When Ti2Nb2In [C2/m] is calculated with r2SCAN, the absorption of a small sphere in water (400 to 700 nm) is 12 μm²/μm³ and the absorption of a small sphere in water (700 to 1350 nm) is 3.8 μm²/μm³.
We ran r2SCAN on La2MnSi [Amm2] and found that its formation energy is -0.43 eV per atom.
When Pd5Pt6Zn [Immm] is calculated with r2SCAN, the nearest neighbours (Pd–Zn) is 2.71 Å, the nearest neighbours (Pd–Pt) is 2.72 Å, the nearest neighbours (Pt–Pt) is 2.74 Å and the nearest neighbours (Pd–Pd) is 2.75 Å.
We ran r²SCAN+rVV10 on C11H15BINO4 [P2_1] and found that its field gradient Vzz (B) is 3.08 ×10²¹ V/m², its field gradient's asymmetry (B) is 0.39, its quadrupole coupling size (B) is 3.02 MHz, its highest NQR line (B) is 1.55 MHz, its field gradient Vzz (N) is 2.25 ×10²¹ V/m² and its field gradient's asymmetry (N) is 0.86.
We ran r²SCAN+rVV10 shifted to the HSE06 gap on P4N3Cl11 [R3] and found that its refractive index at 589 nm (across c) is 1.80 and its refractive index at 589 nm (along c) is 1.83.
We ran r2SCAN on V2FePt2 [C2/m] and found that its states at the Fermi level per eV per atom of its element (V 3d) is 1.30, its states at the Fermi level per eV per atom of its element (Fe 3d) is 0.68 and its states at the Fermi level per eV per atom of its element (Pt 5d) is 0.33.
We ran r²SCAN+rVV10 on Sr3LaSe4 [Cmmm] and found that its elastic constant (C44) is 22.7 GPa, its elastic constant (C55) is 58.3 GPa and its elastic constant (C66) is 22.9 GPa.
We ran r²SCAN+rVV10 shifted to the HSE06 gap on BaRe2O8 [P-3m1] and found that its onset of direct absorption at 1 per μm is 5.48 eV, its theoretical onset above band gap is 0.01 eV, its onset of direct absorption at 10 per μm is 5.65 eV, its direct absorption at 589 nm is 0.00 per μm and its efficiency of an ideal solar cell 0.5 μm thick by direct absorption is 0.0 %.
When Y3Mg2Cu3 [P6_3/mcm] is calculated with r2SCAN, the mean Bader charge (Y) is 1.34 e, the mean Bader charge (Mg) is 1.41 e and the mean Bader charge (Cu) is -2.28 e.
We ran r2SCAN on CaEuAl3O7 [P2_1] and found that its mean Bader basin volume (Ca) is 12.7 Å³, its mean Bader basin volume (Eu) is 15.4 Å³, its mean Bader basin volume (Al) is 3.4 Å³ and its mean Bader basin volume (O) is 16.2 Å³.
When La5Rh2Ga5 [C2/m] is calculated with r2SCAN, the absorption of a small sphere in water (400 to 700 nm) is 19 μm²/μm³ and the absorption of a small sphere in water (700 to 1350 nm) is 5.2 μm²/μm³.
When RbIn2NpCl6 [R3] is calculated with r²SCAN+rVV10, the site moments (Np) is 3.67 μB.
When WRh5Ga4 [P4/mmm] is calculated with r2SCAN, the mean Bader charge (W) is 0.80 e, the mean Bader charge (Rh) is -0.68 e and the mean Bader charge (Ga) is 0.65 e.
We ran r2SCAN on Mg2Ni2In3 [C2/m] and found that its nearest neighbours (Ni–In) is 2.54 Å and its nearest neighbours (Mg–Ni) is 2.75 Å.
When C18H10BF2N3 [P-1] is calculated with r²SCAN+rVV10, the field gradient Vzz (B) is -0.38 ×10²¹ V/m², the field gradient's asymmetry (B) is 0.08, the quadrupole coupling size (B) is 0.377 MHz and the highest NQR line (B) is 0.189 MHz.
We ran r2SCAN on Ca3Sn2O7 [Cmc2_1] and found that its bulk modulus is 147 GPa.